near-interface Si dangling bond (back bonds: 2 Si, 1 O) in Al2O3 on Si(001), 0.6 Å into the Si from interface 1, the upper (001) face of Si against Al2O3 by HSE06 (remark: one site in one model; this method failed its lab check) → effective correlation energy U_eff at charge state 0 0.36 eV
ZnO (space group P6_3mc) doped with 8.8×10²⁰ cm⁻³ of Ga replacing 2.08% of the Zn atoms, periodic array of neutral dopants, at the undoped r2SCAN lattice, no spin-orbit coupling by r2SCAN (remark: not checked against measurements) → doped-to-undoped band velocity ratio at the Fermi surface, corrected for supercell band folding 1, Fermi-surface spectral weight of the unfolded band 99 %, projection of the band onto Ga atoms at the Fermi surface 1.5 %, band weight on replaced host atom (undoped, at FS) 0.9 %
aqueous cleavage of the Si-N bond of SiCl(OH)2-NHSiH3 (a cluster model of nitride with leftover Cl) by acid hydrolysis with H3O⁺, 3 further explicit waters, etchant at 1 mol/L, associative path by ωB97M-V/C-PCM//B3LYP-D4 (remark: this method missed its lab check; ωB97M-V's Si-N barriers are far below those from measured etch rates) → Gibbs energy of activation at 25 °C taken as the largest increase from the reactants or any preceding minimum 49.8 kJ/mol, decadic logarithm of the Eyring–Polanyi rate per bond in s⁻¹ at 25 °C with etchant at 1 mol dm⁻³ 4.1
the aqueous reaction NH3 + Ge(OH)3(OSiH3) → SiH3(OH) + Ge(OH)3(NH2), undissociated molecules at 1 mol/L in pure water, no explicit solvent by ωB97M-V/SMD//B3LYP-D4 (remark: checked against only a few measurements) → Gibbs free energy of reaction at 25 °C 22.6 kJ/mol, Eel(products) − Eel(reactants) 25.0 kJ/mol
4H-SiC, Mg–C defect pair (Mg_Si–C_i), 4H polytype, charge -2, Cs symmetry, local vibrational mode: the 3rd highest of 3, in a phonon gap by r2SCAN (remark: its lab check passed, but had no case like this) → harmonic isotope shift ν(¹³C) − ν(¹²C) for substitution of the defect C atom -3.7 cm-1
cyclo[CH(SiI)CHCHCHCH](ads) on CoSi(100), Co/Si-terminated by r²SCAN+rVV10//rev-vdW-DF2 (remark: the same calculation in rev-vdW-DF2 missed its lab check; the slab's lower magnetic state isn't used) → formation energy relative to HI(g), SiH4(g), CH4(g) and H2(g) 3.06 eV
rutile SnO2, Er dopant on a Sn site by DD-RSH-CAM (remark: a lower state may be missing; the host's gap may be too wide; this method missed its lab check; 4f levels left out) → (0/-) charge transition level above the VBM 1.75 eV, (0/-) charge transition level below the CBM 2.39 eV
the gas-phase dissociation TiF2Cl2 → TiFCl2 + F by r²SCAN-D4//ωB97X-D3(BJ) (remark: not checked against measurements) → D_0 5.83 eV
amorphous indium gallium zinc oxide with an atomic ratio of In:Ga:Zn = 2:1:2, In atom (neighbours O at 2.08, 2.13, 2.19, 2.26, 2.28 and 2.29 Å; nearest metal Ga at 3.00 Å; 3.1 Å from the defect) at interstitial H (charge +1; as a hydroxyl; nearest metals Ga at 2.3 Å, Ga at 2.3 Å, Zn at 2.7 Å, In at 2.8 Å and Zn at 3.0 Å) by LAK on r²SCAN geometries (remark: such values missed their lab check, which had only other elements; a learned potential made the glass) → ¹¹⁵In quadrupolar coupling constant C_Q 177 MHz, asymmetry ηQ of the quadrupole coupling tensor 0.56
amorphous In-Zn-O with In:Zn = 2:1, In atom (neighbours O at 2.09, 2.13, 2.20, 2.30 and 2.48 Å; H at 1.84 Å; nearest metal In at 3.18 Å; 1.84 Å from the defect) at an O vacancy holding one H (charge +1; as H on metal; the missing O was bonded to 4 In; nearest metals In at 2.1 Å, In at 2.2 Å, In at 2.6 Å, In at 3.0 Å and In at 3.5 Å) by HSE06 ΔSCF on r²SCAN geometries (remark: not checked against measurements; a learned potential made the glass; without the cell's charged background, about 0.2 eV higher per unit of positive charge) → In 3d core-level shift (CLS) from the mean In binding energy in the pristine film 0.03 eV
bare Cu(111) surface, reaction HfCp(NMe2)3 → C11H22HfN3* + H* (by C-H scission; HfCp(NMe2)3 = (cyclopentadienyl)tris(dimethylamido)hafnium) at a full inhibitor layer of aniline (bound by aniline → C6H6N* + ½ H2; 5.4 per nm²), less one molecule per cell,, 1.48 nm² cell, gas at 10 Pa by transition-state theory on r²SCAN+rVV10 (remark: not checked against measurements; a product has no bond to the surface, and might desorb; an unconfirmed saddle; with estimated vibrations) → decadic logarithm of the reverse reaction rate constant, k in s⁻¹, at 250 °C -2.6
monoclinic (P21/c) HfO2 with Ti on 12.5% of the cation sites, clamped to the polar phase's (001) plane at -2% biaxial strain, in its own lowest orientation, one quasi-random Hf28Ti4O64 cell by r²SCAN+rVV10 → volume per cation site 32.67 Å³, mean in-plane stress (tensile positive) -9.4 GPa